{"formula": "Ga4SeS3Te2", "sg": "Cm, #8", "xc": "r²SCAN", "enthalpy of formation [eV per atom]": -0.69}
{"formula": "Sn4SeTe3", "sg": "P4/mmm, #123", "xc": "GGA-PBEsol", "enthalpy of formation [eV per atom]": -0.31}
{"formula": "TaRh2", "sg": "Cmcm, #63", "xc": "optPBE-vdW", "enthalpy of formation [eV per atom]": -0.46}
{"formula": "BaLaTeS", "sg": "C2/m, #12", "xc": "HSE", "enthalpy of formation [eV per atom]": -2.04}
{"formula": "BaSr3Pd", "sg": "Pm-3m, #221", "xc": "PET-OMAD-S (machine-learned potential)", "enthalpy of formation [eV per atom]": -0.25}
{"formula": "NbNiAs", "sg": "P-62m, #189", "xc": "r²SCAN", "enthalpy of formation [eV per atom]": -0.53}
{"formula": "Nb3V3AlSn", "sg": "R3", "xc": "r2SCAN+rVV10", "enthalpy of formation [eV per atom]": -0.14}
{"formula": "YRhC2", "sg": "Amm2, #38", "xc": "LDA", "enthalpy of formation [eV per atom]": -0.38}
{"formula": "Ba2CuZnGe2", "sg": "P-6m2, #187", "xc": "GGA-PBEsol", "enthalpy of formation [eV per atom]": -0.44}
{"formula": "V2PdN", "sg": "R3m, #160", "xc": "HSE", "enthalpy of formation [eV per atom]": -0.78}
{"formula": "BiTaS4", "sg": "I41/a, #88", "xc": "GAM", "enthalpy of formation [eV per atom]": -0.33}
{"formula": "SrAuCuGe2", "sg": "I-4m2, #119", "xc": "r²SCAN", "enthalpy of formation [eV per atom]": -0.45}
{"formula": "Ca4PAsO", "sg": "I4mm, #107", "xc": "mBEEF", "enthalpy of formation [eV per atom]": -1.86}
{"formula": "Mg3Y2Mn", "sg": "P4/mmm, #123", "xc": "MACE-MPA-0 (machine-learned potential)", "enthalpy of formation [eV per atom]": 0.07}
{"formula": "WNiP", "sg": "P-62m, #189", "xc": "r²SCAN", "enthalpy of formation [eV per atom]": -0.35}
{"formula": "BaCaAg2P2", "sg": "P-3m1, #164", "xc": "r2SCAN+D3(BJ)", "remark": "doubtful: it includes the strain energy of another functional's geometry", "enthalpy of formation [eV per atom]": -0.87}
{"formula": "Al4PAsSb2", "sg": "Pmm2, #25", "xc": "GGA-PBEsol", "enthalpy of formation [eV per atom]": -0.26}
{"formula": "ReAlSi", "sg": "P4/nmm", "xc": "r²SCAN", "enthalpy of formation [eV per atom]": -0.53}
{"formula": "Ag4NiAu", "sg": "P4/mmm, #123", "xc": "HSE", "enthalpy of formation [eV per atom]": 0.11}
{"formula": "AlSiTe", "sg": "R-3m", "xc": "optB88-vdW", "enthalpy of formation [eV per atom]": -0.30}
{"formula": "MoSi2-type Zr2Pd", "xc": "PET-OMat-S (machine-learned potential)", "enthalpy of formation [eV per atom]": -0.49}
{"formula": "PbSnSSe", "sg": "R-3m, #166", "xc": "HSE", "enthalpy of formation [eV per atom]": -0.47}
{"formula": "Sr3Lu2Ag2O5Se2", "sg": "I4/mmm, #139", "xc": "LDA", "remark": "doubtful: it includes the strain energy of another functional's geometry", "enthalpy of formation [eV per atom]": -2.57}
{"formula": "Sr2MgTeO6", "sg": "C2/m", "xc": "SevenNet-0+D3(BJ) (machine-learned potential)", "enthalpy of formation [eV per atom]": -2.48}
{"formula": "RbCa3ZnPAs2", "sg": "Pmm2, #25", "xc": "r²SCAN", "enthalpy of formation [eV per atom]": -0.90}
{"formula": "Sc3HfZn4", "sg": "P4/mmm, #123", "xc": "GGA-PBEsol", "enthalpy of formation [eV per atom]": -0.34}
{"formula": "HRhS2", "sg": "Pmn21, #31", "xc": "HSE06+D3(BJ)", "enthalpy of formation [eV per atom]": -0.58}
{"formula": "LaRhAsO", "sg": "P4/nmm, #129", "xc": "mBEEF", "enthalpy of formation [eV per atom]": -2.23}
{"formula": "Ba2Zn2BiSbF2", "sg": "P4mm, #99", "xc": "r2SCAN+SOC", "enthalpy of formation [eV per atom]": -1.94}
{"formula": "ZrTiC2", "sg": "Pmmn, #59", "xc": "GGA-PBEsol", "enthalpy of formation [eV per atom]": -0.86}
{"formula": "NaFeO6Br", "sg": "P312, #149", "xc": "SCAN", "remark": "doubtful: it includes the strain energy of another functional's geometry", "enthalpy of formation [eV per atom]": -0.70}
{"formula": "Na2SnCl6", "sg": "P-31m", "xc": "r2SCAN+D3(BJ)-ATM", "enthalpy of formation [eV per atom]": -1.60}